Task: estimate the PBEsol result for randomly placed Hf vacancies in HfN in Fm-3m (12.0 per 100 lattice sites, or 24% of the Hf sites).
Answer: minimum interatomic distance r_min for Hf-Hf pairs 2.89 angstrom, minimum Hf–N nearest-neighbor distance 1.89 angstrom and minimum interatomic distance r_min for N-N pairs 2.53 angstrom